Computed values

- CrPd3 (Pm-3m): HSE density of states within about 0.4 eV of the Fermi level 0.870 states/eV per atom, spin polarisation near the Fermi level 56.91 %, largest spin moment on one atom 3.631 μB
- SnGe7Te8 (Pm), neutral Te vacancy (site 3 of 6), 32-atom cell, from the pure elements: LDA (remark: doubtful: it includes the strain energy of another functional's geometry) formation energy 2.4 eV